First-principles data

When monoclinic Na2ScBiSe2S2 [P2/m] ((001) in-plane biaxial strain of +0.5%) is calculated with LC-ωPBE, the calculated smallest direct gap is 7.030 eV and the median energy of the optical transitions is 10.08 eV. When rhombohedral LaFI2 [R3m] is calculated with SevenNet-0+D3(BJ) (machine-learned potential), the elastic constant C44 is 5.12 GPa and the Poisson's ratio (Hill average) is 0.302. When CoCu3Ni4 [P4/mmm] is calculated with EAM (force field), the volume is 11.3 Å³/atom. When orthorhombic ScWCr [Imma] is calculated with PBEsol+DMFT, the largest lasting moment of a d shell in the paramagnet is 0.450 μB, the largest instantaneous moment of a d shell is 2.088 μB and the mass enhancement of the quasiparticles is 1.196. We ran hybrid DFT (HSE06) on tetragonal CaZrN2 [P4/mmm] (P2/m atomic arrangement with 67% mixed pairs) and found that its density of states within about 0.4 eV of the Fermi level is 0.083 states/eV per atom. We ran DFT (PBEsol) on tetragonal Nb4MoIr3 [I4/mmm] and found that its density of states within about 0.2 eV of the Fermi level is 1.035 states/eV per atom. We ran r2SCAN+rVV10 on orthorhombic Ti3MoCo2Si3 [Amm2] ((001) in-plane biaxial strain of -1%) and found that its density of states within about 0.2 eV of the Fermi level is 0.526 states/eV per atom. When trigonal B2Al2NP3 [P3m1] (uniaxial strain ∥ [11-20]: -1%) is calculated with AM05, the calculated band gap is 0.00 eV. We ran GAM on orthorhombic Nb2Pd4InGa [Pmmm] and found that its energy of formation is -0.39 eV/atom. We ran MS2 on hexagonal Al2SeS [P-6m2] and found that its hole mass (harmonic mean over directions) is 0.623 m_e. When orthorhombic KTlCdSnSe4 [I222] is calculated with PET-OMat-S (machine-learned potential), the volume is 30.0 Å³/atom. When Mg3Zn3Se4Te2 [P3m1] (on the lattice of Mg3Cd3Se4Te2) is calculated with PET-OMAD-S+D3(BJ) (machine-learned potential), the shear modulus (Hill average) is 15.46 GPa, the Young's modulus (Hill average) is 40.01 GPa, the elastic constant C11 is 58.05 GPa, the elastic constant C12 is 20.98 GPa, the elastic constant C13 is 16.32 GPa and the elastic constant C33 is 67.67 GPa. When AuVF6 [R-3] (+3% uniaxial strain along [0001]) is calculated with MACE-MPA-0 (machine-learned potential), the volume is 16.6 Å³/atom. We ran DFT (PBEsol) on tetragonal Co4CuSn5 [P4/mmm] (remark: without LO-TO splitting) and found that its top optical phonon is 184 cm-1. We ran HSEsol on tetragonal ZnZr4In5 [P4/mmm] and found that its density of states within about 0.2 eV of the Fermi level is 0.472 states/eV per atom. We ran PET-OMat-S (machine-learned potential) on trigonal PdNi3Au3In3 [P3m1] ((0001) in-plane biaxial strain of -2.4%) and found that its volume is 17.3 Å³/atom.